[harmonic transition-state theory on RPBE//rev-vdW-DF2] conversion of surface-bound cyclo[CCCH2CH2CCH(O)CH2CH2] to cyclo[CCCH2CH2CH(O)CCH2CH] by O adatoms, with OH* as co-product, on Ir(100): log10 of the forward rate constant in s⁻¹ (200 °C, per site at unit coverages) = -4.6, log10 of the forward rate constant in s⁻¹ (300 °C, per site at unit coverages) = -1.5, log10 of the forward rate constant in s⁻¹ (400 °C, per site at unit coverages) = 0.7, log10 of the backward rate constant in s⁻¹ (300 °C, per site at unit coverages) = -3.5